Calculations on V_N–Sc_Al in wurtzite aluminum nitride (charge -1, spin 1, about Cs symmetry, nucleus: Al with 3 N at 1.91 to 1.93 Å, 2.82 Å from the atom with the most spin) with r2SCAN on HSE06 geometries yield a ²⁷Al nuclear quadrupole coupling constant (NQCC) of 3.70 MHz and a Voronoi spin population of the atom of 0.246 electrons.
With DD-PBE0 on HSE06 geometries, we obtain for H_i–V_Al in theta-alumina (charge 0, spin 1, on the Al site with 4 O at a mean 1.77 Å, about C1 symmetry, nucleus: Al with 6 O at 1.81 to 1.97 Å, part of the defect, 3.53 Å from the atom with the most spin) a ²⁷Al nuclear quadrupole coupling constant (NQCC) of 5.69 MHz and a Voronoi spin population of the atom of -0.011 electrons.